| crystal | symmetry | system | functional | remark | smallest-magnitude principal value of the ¹⁷O hyperfine tensor [MHz] | ¹⁷O HFC principal value A_ii (second largest in magnitude) [MHz] | oxygen-17 hyperfine interaction tensor eigenvalue farthest from zero [MHz] | core correction A_1c to the ¹⁷O Fermi-contact hyperfine coupling [MHz] |
|---|---|---|---|---|---|---|---|---|
| alpha-Al2O3 | - | complex of a zinc substitutional on aluminum and an aluminum monovacancy (Zn_Al–V_Al), charge -1, spin 3/2, about C1 symmetry, nucleus: O with 4 Al at 1.86 to 2.07 Å, 4.86 Å from the atom with the most spin | hybrid DFT (HSE06) | the ground state is unsure | -3.36 | -3.42 | -28.0 | 6.70 |
| monoclinic HfO2 | - | complex of a carbon substitutional on oxygen and a lanthanum substitutional on hafnium (C_O–La_Hf), charge +2, spin 1/2, on the O site with 3 Hf at a mean 2.08 Å, about C1 symmetry, nucleus: O with 1 C at 1.42 Å and 3 Hf at 2.21 to 2.34 Å, 1.42 Å from the atom with the most spin | hybrid DFT (HSE06) | - | 1.36 | 3.06 | -39.6 | 9.81 |
| zircon-type ZrSiO4 | - | complex of a nitrogen substitutional on oxygen and a nitrogen substitutional on oxygen (N_O–N_O), charge +1, spin 1/2, about C1 symmetry, nucleus: O with 1 Si at 1.62 Å and 2 Zr at 2.09 to 2.42 Å, 2.64 Å from the atom with the most spin | hybrid DFT (HSE06) | a lower, rearranged state exists | 5.40 | 5.57 | -9.02 | 3.62 |
| monoclinic ZrO2 | P2_1/c, #14 | complex of an aluminum substitutional on zirconium and a tantalum substitutional on zirconium (Al_Zr–Ta_Zr), charge -1, spin 1/2, about C1 symmetry, nucleus: O with 3 Zr at 2.14 to 2.26 Å and 1 Ta at 2.21 Å, 2.21 Å from the atom with the most spin | hybrid DFT (HSE06) | - | -1.34 | 4.65 | 6.55 | 0.10 |
| HfZrO4 | Pc, #7 | iron substitutional on hafnium (Fe_Hf), polar orthorhombic phase, Hf and Zr in alternate (001) planes, charge +1, spin 5/2, about C1 symmetry, nucleus: O with 1 Fe at 2.07 Å, 1 Hf at 2.09 Å and 2 Zr at 2.11 to 2.25 Å, 2.07 Å from the atom with the most spin | hybrid DFT (HSE06) | a lower, rearranged state exists | -6.96 | -7.90 | -20.6 | 3.61 |
| rutile GeO2 | P4_2/mnm, #136 | chromium substitutional on germanium (Cr_Ge), charge -1, spin 3/2, about D2h symmetry, nucleus: O with 3 Ge at 1.86 to 1.92 Å, 3.46 Å from the atom with the most spin, mean of 4 alike | hybrid DFT (HSE06) | - | -0.68 | -0.79 | -1.51 | 0.06 |
| rocksalt MgO | - | complex of an aluminum substitutional on magnesium and a boron substitutional on magnesium (Al_Mg–B_Mg), charge +1, spin 1/2, about Cs symmetry, nucleus: O with 1 B at 1.53 Å and 5 Mg at 2.09 to 2.38 Å, 1.53 Å from the atom with the most spin | hybrid DFT (HSE06) | - | -56.4 | -56.8 | -74.5 | 2.75 |